Computed values

Q: What does r2SCAN meta-GGA give for Cu2CdSiSeS3 (Cm)?
A: The elastic stiffness C46 is -0.4 GPa.

Task: estimate the r2SCAN meta-GGA result for Sc$_4$Pt$_2$Cu$_3$ (No. 164).
Answer: reflectivity for light of wavelength 450 nm 39 %, reflectivity for light of wavelength 550 nm 55 %, reflectivity for light of wavelength 633 nm 61 % and reflectivity for light of wavelength 650 nm 62 %

Task: estimate the r2SCAN+rVV10 result for Ba$_6$AsTe$_2$I$_3$ (No. 12).
Answer: maximum ρλ over the transport axes 40.6 ×10⁻¹⁶ Ω m²

Q: What does r2SCAN meta-GGA give for Mg$_5$Pt (No. 51)?
A: The ΔE$_f$ is -0.34 eV/atom.